Calculated properties

COH* → OH* + C* step on the Si-terminated (021) surface of ZrSi2 (axes c < a < b)
functional: rev-vdW-DF2
C-O bond length in the transition state (breaking bond): 1.74 Å
rigid-slab imaginary frequency at the first-order saddle point, given as a positive number: 286 cm^-1
net Bader charge of the adsorbate at the transition state: -2.21 e
ZPE correction to E_a,fwd: -0.02 eV